formula; functional; r²SCAN linear spin-splitting constant α_VBM [eV Å]; valley splitting energy at the top of the valence band with the r2SCAN meta-GGA [meV]
thiogallate-type Hg2GeSe4; r²SCAN with spin-orbit coupling; 0.04; 0.000